Calculated properties

At the level of a mean-field microkinetic model on r²SCAN+rVV10//rev-vdW-DF2 (worse than guessing on published processes), thermal atomic layer deposition of copper on the Cu(111) surface using [Cu(iPr-amd)]2 followed by Si2H6 (doses: 10 Pa for 2 s then 100 Pa for 10 s, with 5 s purges, iPr-amd: N,N'-diisopropylacetamidinate) (remark: this model missed its lab check; the precursor already loosens a ligand as it lands; the model has no sink for the precursor's carbon, so any that stays limits growth; unlimited, CVD-like growth from an endless supply of gas, with solid SiC favoured) shows a net Cu GPC at 300 °C of 110000 atoms/nm² and a net Cu GPC at 400 °C of 200000 atoms/nm².